According to MACE-MPA-0 (machine-learned potential), Ir4Fe3 (I4/mmm) (remark: without LO-TO splitting) has a maximum zone-center phonon frequency (no LO-TO splitting) of 230 cm⁻¹.
According to GGA-PBEsol, TaLa3Se7 (Cmcm) has an E_f of -1.54 eV atom⁻¹.
At the GGA-PBEsol level, Re2Ba6N6O (R-3) (+1.6% biaxial strain in the (0001) plane) shows a spin polarization near EF of -3.66 %, a largest on-site spin moment of 0.026 Bohr magnetons, an E(ε) − E(0) of 4.520 meV per atom and a direction-averaged in-plane stress σip (positive for tension) of 2.009 GPa.
At the MACE-MPA-0 (machine-learned potential) level, Bi4Li3La3 (I-43d) (remark: without LO-TO splitting) shows a maximum zone-center phonon frequency (no LO-TO splitting) of 380 cm⁻¹.